compound	system	method	remark	log10 of the permeation coefficient in mol/(m·s·Pa) (low-pressure limit, 25 °C, median of 5 cells)	log10 of the permeation coefficient in mol/(m·s·Pa) (low-pressure limit, 200 °C, median of 5 cells)	log10 of the permeation coefficient in mol/(m·s·Pa) (low-pressure limit, 400 °C, median of 5 cells)
amorphous GeS2	one Xe atom	transition-state theory on rev-vdW-DF2 on r²SCAN+rVV10 geometries	not checked against measurements; a learned potential made the glass; uncertain by an order of magnitude or more; a real film may be far more permeable; in some cells the barrier is only a lower bound for its path, or the top is approximate, as no saddle converged	-29.1	-23.7	-20.9